Calculations on a C dopant on a N site in beta-Si3N4 (P63/m) (ground-state configuration in each charge state) with DD-r2SCAN (remark: not checked against measurements) yield a lowest principal value of the elastic dipole tensor for q = -1, E_F = E_VBM (positive = expansive) of 0.7 eV, an intermediate principal value of the elastic dipole tensor (positive = expansive) for charge state -1, Fermi level at the VBM of 8.9 eV and an elastic dipole tensor, max. principal value (q = -1, E_F at VBM, > 0 for expansion) of 9.3 eV.
With r2SCAN, we obtain for the Si–vacancy complex (Si(Zr)–V(O)) in m-ZrO2 (ground-state configuration in each charge state) (remark: the supercell may bias an open shell's anisotropy; not checked against measurements) a lowest principal value of the elastic dipole tensor for q = -1, E_F = E_VBM (positive = expansive) of -2.3 eV, an intermediate principal value of the elastic dipole tensor (positive = expansive) for charge state -1, Fermi level at the VBM of 3.3 eV and an elastic dipole tensor, max. principal value (q = -1, E_F at VBM, > 0 for expansion) of 8.6 eV.
Calculations on an Au interstitial in 4H-SiC (P63mc) (ground-state configuration in each charge state) with HSE06 (remark: not checked against measurements) yield a lowest principal value of the elastic dipole tensor for q = +1, E_F = E_VBM (positive = expansive) of 22.8 eV, an intermediate principal value of the elastic dipole tensor (positive = expansive) for charge state +1, Fermi level at the VBM of 26.6 eV and an elastic dipole tensor, max. principal value (q = +1, E_F at VBM, > 0 for expansion) of 26.8 eV.
With HSE06, we obtain for an oxygen divacancy (V(O)–V(O)) in bixbyite In2O3 (ground-state configuration in each charge state) (remark: not checked against measurements) a lowest principal value of the elastic dipole tensor for q = +2, E_F = E_VBM (positive = expansive) of 0.4 eV, an intermediate principal value of the elastic dipole tensor (positive = expansive) for charge state +2, Fermi level at the VBM of 2.1 eV and an elastic dipole tensor, max. principal value (q = +2, E_F at VBM, > 0 for expansion) of 6.1 eV.
Calculations on the P–O complex (P(Ge)–O(i)) in diamond-cubic Ge (ground-state configuration in each charge state) with r2SCAN yield a lowest principal value of the elastic dipole tensor for q = +1, E_F = E_VBM (positive = expansive) of 0.1 eV, an intermediate principal value of the elastic dipole tensor (positive = expansive) for charge state +1, Fermi level at the VBM of 0.5 eV and an elastic dipole tensor, max. principal value (q = +1, E_F at VBM, > 0 for expansion) of 13.3 eV.
With r2SCAN, we obtain for interstitial C in beta-Ga2O3 (C2/m) (in its lowest form at each charge) (remark: not checked against measurements) a lowest principal value of the elastic dipole tensor for q = +4, E_F = E_VBM (positive = expansive) of 6.2 eV, an intermediate principal value of the elastic dipole tensor (positive = expansive) for charge state +4, Fermi level at the VBM of 19.5 eV and an elastic dipole tensor, max. principal value (q = +4, E_F at VBM, > 0 for expansion) of 24.6 eV.
Calculations on the Si–vacancy complex (Si(Al)–V(O)) in alpha-Al2O3 (R-3c) (ground-state configuration in each charge state) with DD-r2SCAN (remark: not checked against measurements) yield a lowest principal value of the elastic dipole tensor for q = +1, E_F = E_VBM (positive = expansive) of -10.4 eV, an intermediate principal value of the elastic dipole tensor (positive = expansive) for charge state +1, Fermi level at the VBM of -6.7 eV and an elastic dipole tensor, max. principal value (q = +1, E_F at VBM, > 0 for expansion) of 0.8 eV.
With HSE06, we obtain for interstitial Fe in diamond cubic Si (Fd-3m) (in its lowest form at each charge) a lowest principal value of the elastic dipole tensor for q = +1, E_F = E_VBM (positive = expansive) of 3.0 eV, an intermediate principal value of the elastic dipole tensor (positive = expansive) for charge state +1, Fermi level at the VBM of 3.0 eV and an elastic dipole tensor, max. principal value (q = +1, E_F at VBM, > 0 for expansion) of 4.2 eV.
With r2SCAN, we obtain for an As self-interstitial in zinc-blende GaAs (F-43m) (ground-state configuration in each charge state) a minimum principal component of the elastic dipole tensor for q = 0 (positive = expansive) of 6.4 eV, a middle principal value of the elastic dipole tensor P_ij at q = 0 (positive = expands the crystal) of 13.5 eV and a highest principal component of the elastic dipole tensor, P_max (charge state 0, positive for expansion of the host) of 16.8 eV.
Calculations on the C–F complex (C(O)–F(O)) in ferroelectric orthorhombic HfO2 (ground-state configuration in each charge state) with r2SCAN (remark: unreliable, as a carrier is only weakly bound; not checked against measurements) yield a lowest principal value of the elastic dipole tensor for q = -3, E_F = E_VBM (positive = expansive) of 5.6 eV, an intermediate principal value of the elastic dipole tensor (positive = expansive) for charge state -3, Fermi level at the VBM of 19.9 eV and an elastic dipole tensor, max. principal value (q = -3, E_F at VBM, > 0 for expansion) of 28.4 eV.
Calculations on a Mg interstitial in wurtzite AlN (at the lowest point of the migration energy curve) with PBEsol (remark: a rival form or path lies close; not checked against measurements) yield a lowest principal value of the elastic dipole tensor for q = +2, E_F = E_VBM (positive = expansive) of 7.8 eV, an intermediate principal value of the elastic dipole tensor (positive = expansive) for charge state +2, Fermi level at the VBM of 7.8 eV and an elastic dipole tensor, max. principal value (q = +2, E_F at VBM, > 0 for expansion) of 20.2 eV.
With DD-r2SCAN, we obtain for an O self-interstitial in InGaZnO4 (P2/m) (ordered cation distribution, stable (not metastable) configuration for each charge state) (remark: not checked against measurements) a minimum principal component of the elastic dipole tensor for q = 0 (positive = expansive) of 7.2 eV, a middle principal value of the elastic dipole tensor P_ij at q = 0 (positive = expands the crystal) of 8.1 eV and a highest principal component of the elastic dipole tensor, P_max (charge state 0, positive for expansion of the host) of 18.3 eV.